1. C54 Si2Ti (Fddd), Ti vacancy adjacent to a Zn dopant on a Ti site (VTi–ZnTi), most stable configuration on the diffusion path: DFT (PBEsol) (remark: not checked against measurements) Ω_rel -2.2 Å³
2. reaction Ru(acac)2(CO)2* → Ru(acac)(CO)2* + acac* on Ru(0001) precovered with 1.3 acac per nm², 1.59 nm² cell, acac: acetylacetonate: rev-vdW-DF2 (remark: this method missed its lab check on clean surfaces' barriers; the barrier may be too high, as the path starts above the reactants' lowest state; any barrier to entering the layer is left out; the saddle is mainly another motion than the bond's breaking) energy of the activated complex relative to the reactant in the gas phase -1.77 eV
3. gas-phase reaction BH2(NHMe) → BH + MeNH2: r2SCAN-D4//PBE0-D3(BJ) (remark: not checked against measurements; the saddle lies below the separated products; the program warned about an electronic state) one-step enthalpic barrier at 298 K 437.8 kJ/mol
4. gas-phase dissociation Rh(EtCp)(C2H4) → Rh(EtCp) + C2H4: B2GP-PLYP-D3(BJ)//ωB97X-D3(BJ) (remark: not checked against measurements) bond dissociation energy (BDE) at 0 K 2.27 eV
5. diamond-cubic Ge (Fd-3m), substitutional Zn impurity (ZnGe), defect charge -2, conc. 1E20 cm-3, temp. 300 K, relaxation-time approx., w/o free-carrier scattering: r2SCAN + T-matrix and Boltzmann transport (remark: this method missed its lab check on dopants that give free carriers) phonon frequency f_50 at 50% of the accumulated κph 1.3 THz, MFP below which phonons contribute 50% of the lattice thermal conductivity 440 nm
6. reaction SiBr4* → SiBr3* + Br* on Si-terminated ZrSi2(021) (axes c < a < b): RPBE//rev-vdW-DF2 (remark: the reactant is unbound in this method, so this means little) ETS − EIS, with the adsorbed reactant as initial state 0.28 eV
7. amorphous multicomponent oxide with In, Ga and Zn cations in a mole ratio of 5:1:3, In atom (bonded to 6 O; to 5 O without the defect; 2.52 Å from the defect) at interstitial H (charge +1; as a hydroxyl; nearest metals Zn at 2.4 Å, In at 2.5 Å, In at 2.8 Å, In at 3.0 Å and In at 3.1 Å): LAK on r2SCAN geometries (remark: such values missed their lab check, which had only other elements; a learned potential made the glass) ¹¹⁵In C_Q -120 MHz
8. tetragonal Si3W5 (I4/mcm), W antisite on the Si site (WSi), Si (4a) site: DFT (r2SCAN) defect relaxation volume (192-site supercell) 9.0 Å³, distance from the point-defect atom to the closest silicon atom 2.51 Å, net atomic charge of the W defect atom from Bader analysis -0.13 e
9. Fe/1H-MoS2 free-standing monolayer with one S2 double vacancy, both S atoms of a column removed (one Fe atom): RPBE on r2SCAN+rVV10 geometries (remark: the same calculation in r2SCAN+rVV10 missed its lab check) −ΔE_ads at the most stable site, relative to the free atom 2.89 eV, energy at the penetration transition state, referenced to the free atom -0.34 eV, energy at the global minimum site vs. adatom on the pristine sheet -1.32 eV, ETS for penetration vs. adatom on the pristine sheet 1.23 eV
10. zinc blende Al0.67Sc0.33N with Y on 8.33% of the cation sites, stress-free, one quasi-random Al28Sc16Y4N48 cell: HSE06 on r2SCAN+rVV10 geometries (remark: this method missed its lab check) calculated band-gap energy (counting any defect levels) 3.67 eV
11. low-density non-crystalline InGaZnO4 (mass density 4.75 g/cm³), In atom (neighbours O at 2.07, 2.10, 2.14, 2.22 and 2.24 Å; nearest metal Zn at 3.17 Å; 4.54 Å from the defect) at an O vacancy (charge +1; the missing O was bonded to 2 In and 1 Ga; nearest metals Ga at 1.8 Å, In at 2.3 Å, In at 2.6 Å, Zn at 2.7 Å and Ga at 3.1 Å): HSE06 on r2SCAN geometries (remark: a learned potential made the glass; this form is never the stable one in HSE06) s-projected atomic spin population (PAW sphere) 0.003 electrons, l = 1 projected spin population in the atom's PAW augmentation sphere 0.001 electrons, on-site d spin population (PAW sphere) 0.000 electrons
12. Si(111), with one CH3 on each top Si atom, etch step (*Si)3Si(CH3) + HF(g) + HF(g) → (*Si)2SiF(CH3) + *SiH + HF(g) (HF breaking the Si-Si back bond, with a second HF as the proton's relay), 1.15 nm² cell: r2SCAN+rVV10 Δμ per cell along the outward normal (final minus initial surface, any gaseous product removed) -0.07 e Å
13. isolated Co adatom on Ta(110) whose top layer contains Sn at a fraction of 1/4: DFT (PBEsol) (remark: not checked against measurements; functionals disagree on its spin; the added element's arrangement is assumed) hopping barrier along the easiest diffusion direction 1.329 eV, surface exchange barrier 0.603 eV
14. gas-phase dissociation ZnMe2(thf) → ZnMe(thf) + CH3, thf: tetrahydrofuran: ωB97M-V//ωB97X-D3(BJ) (remark: not checked against measurements) bond dissociation energy (BDE) at 0 K 3.25 eV
15. Si vacancy near the SiO2/4H-SiC(0001) and (000-1) interfaces, 6.4 Å from the SiO2/4H-SiC(000-1) interface (C face, interface 2), on the SiC side, site bonded to 4 C: TASK (remark: one site in one model; the same calculation in HSE06 missed its lab check) U_eff (q = -2) 0.36 eV, U_eff (q = -3) 0.52 eV
16. pristine W(110), O atom (in C5MoO5; bonded to C, and to W of the surface; one of 2 alike) of reacted Mo(CO)6 (split into C5MoO5 (on W) and CO (on W)), surface coverage 0.88 nm⁻²: PBEsol ΔSCF on r2SCAN+rVV10 geometries (remark: not checked against measurements; other products may be lower) core-level shift (CLS) of O 1s, after addition of the surface's pre-adsorption work function, with respect to O bound to C in the free hexacarbonylmolybdenum(0) molecule -4.07 eV
17. α-Al2O3, Si dopant on an Al site (SiAl), charge 0, spin 1/2, about C3 symmetry, nucleus: O with 3 Al at 1.80 to 1.92 Å, 2.32 Å from the atom with the most spin, mean of 3 alike: DD-PBE0 on HSE06 geometries (remark: this charge is never the stable one) ¹⁷O A_iso -103 MHz, anisotropic ¹⁷O hyperfine coupling constant b (A∥ = a + 2b) -12.5 MHz, electric quadrupole interaction constant eQV_zz/h of O-17 2.45 MHz, spin density integrated over the atom's Voronoi cell 0.089 electrons
18. fragmentation of surface-bound Mo(NH2)(HI)I into surface-bound Mo(NH2)I and HI on the (001) face of beta-Mo2N terminated by molybdenum and nitrogen: r2SCAN+rVV10//rev-vdW-DF2 (remark: the same calculation in rev-vdW-DF2 missed its lab check) ETS − EIS, with the adsorbed reactant as initial state 0.35 eV
19. amorphous SiBCN with 8% H and one added Mg atom, defect charge +2, energetically preferred site of each cell, arithmetic mean over cells: DFT (r2SCAN) (remark: the glass is a bond-switching model; the guest binds to a flaw of the glass in some cells) Bader partial charge of magnesium 1.73 e, net magnetic moment (spin) 0 μ_B
20. elementary step *Al(CH3CH(CH3)O)I → *Al(CH3CH(CH3)O) + *I on the Al termination of Al3Ti(110): r2SCAN+rVV10//rev-vdW-DF2 (remark: this method puts whole depositions too far uphill) ΔE_rxn (species adsorbed separately) 0.80 eV
21. pristine Co(0001), ordered monolayer of the phosphonic acid C12H27O3P (R-PO(OH)2 → RPO3* + H2, R = dodecyl), coverage 3.17 molecules nm⁻², 1 per surface cell: optB88-vdW on rev-vdW-DF2 geometries (remark: not checked against measurements; uncertain by about 0.2 μB) change in spin moment of the ferromagnetic slab upon adsorption 0.1 μB per molecule
22. amorphous SiO2 with 4.1 OH per nm², MoO2Cl2 adsorbed on a full inhibitor layer of benzotriazole (bound by benzotriazole + OH* → C6H4N3* + H2O; 2.1 per nm²), less one molecule per cell,, 1.45 nm² cell: transition-state theory on optB88-vdW//r2SCAN+rVV10 (remark: not checked against measurements; a better pose may have been missed; one patch of a glass that a learned potential made; the reference layer relaxed to a lower form; the slab has a lower form; with estimated vibrations) Arrhenius activation energy for molecular desorption (400 °C) 0.79 eV, log10[k_des,mol (s⁻¹)] at 250 °C 9.8, log10[k_des,mol (s⁻¹)] at 400 °C 11.5, log10[k_des,mol (s⁻¹)] at 550 °C 12.6
23. gaseous In(NMe2)3, name: tris(dimethylamido)indium: ωB97M-V without VV10//ωB97X-D3(BJ) permanent dipole moment 0.33 D
24. a shorted capacitor of tetragonal (P4mm) KNbO3 (001) between Pd(001) electrodes, 16 cation planes thick, ending in NbO2 below and KO above, fcc Pd strained to fit the film, abrupt single-domain model, polarized toward the top interface, reached by spontaneous reversal from the opposite polarity: RPBE on r2SCAN+rVV10 geometries (remark: not checked against measurements; carriers spilled into the film in r2SCAN+rVV10, so barriers and fields reflect a pinned band edge, not the interface) electric field in the film perpendicular to the interfaces (positive in the polarisation direction) 1.5 MV/cm